We ran r²SCAN+rVV10 on CoSb3C8N8H20F24 [#1] and found that its shear elastic modulus is 9 GPa and its Young's modulus of elasticity is 24 GPa.